{"formula": "AlN(11-20)/CdP₂(100) heterostructure", "xc": "r2SCAN+rVV10 with HSE06 band edges", "valence offset (film less substrate) [eV]": -1.69, "conduction offset (film less substrate) [eV]": 1.84}
{"formula": "MgF₂(100)/KBrO₃(11-20) heterostructure", "xc": "r2SCAN+rVV10 with HSE06 band edges", "valence offset (film less substrate) [eV]": -2.23, "conduction offset (film less substrate) [eV]": 2.62}
{"formula": "SO₂", "sg": "Aea2", "xc": "r2SCAN+rVV10", "work of adhesion to Ag(001) by r2SCAN+rVV10 [J/m²]": 0.35, "energy of the interface with Ag(001) by r2SCAN+rVV10 [J/m²]": 1.08, "wetting ratio with Ag(001) by r2SCAN+rVV10": 0.14}
{"formula": "film of TiN(100) on BaZrO₃(100), fit 2", "xc": "r2SCAN+rVV10", "shortest distance across [Å]": 2.19, "interface dipole [eV]": 0.679}
{"formula": "Ta₆CN₂", "sg": "P312", "xc": "r2SCAN+rVV10", "energy given off on taking up solid Mg [eV per Mg atom]": 0.00, "mass that the first step takes up as Mg [%]": 0.0}
{"formula": "La₂Zr₂O₇(110)/AgAlS₂(110) heterostructure", "xc": "r2SCAN+rVV10 with HSE06 band edges", "valence offset (film less substrate) [eV]": -1.23, "conduction offset (film less substrate) [eV]": 1.13}
{"formula": "Li–BP(110) interface", "xc": "r2SCAN with HSE06 band edges", "remark": "this method failed a lab check: a barrier's change between two contacts on one III–V crystal; this method failed a lab check: a barrier's change between two nitrides or other such compounds on Si or Ge", "electron barrier [eV]": 1.15, "hole barrier [eV]": 0.793}
{"formula": "NaI(110)/Cu₂GeSe₃(010) heterostructure", "xc": "r2SCAN+rVV10 with HSE06 band edges", "valence offset (film less substrate) [eV]": -1.35, "conduction offset (film less substrate) [eV]": 2.64}
{"formula": "lead magnesium oxide PbMg₂O₄", "sg": "P4₁22", "xc": "r²SCAN", "volume [Å³ per atom]": 12}
{"formula": "AlGaN₂(110) [wurtzite (10-10)] covered by Pt(111), fit 2", "xc": "r2SCAN+rVV10 with HSE06 band edges", "remark": "this method failed a lab check: a barrier's change between two metals on one substrate", "electron barrier [eV]": 2.49, "hole barrier [eV]": 1.90}
{"formula": "AlₓGa₁₋ₓN (x = 0.125)/AlₓGa₁₋ₓN (x = 0.8125) heterostructure grown on GaN(0001)", "xc": "HSE06+SOC", "electron barrier from the first layer into the second [eV]": 0.867, "calculated first layer's gap [eV]": 3.47, "calculated second layer's gap [eV]": 4.67}
{"formula": "Tl on GaP(001)", "xc": "r²SCAN", "interface energy [J/m²]": 1.18}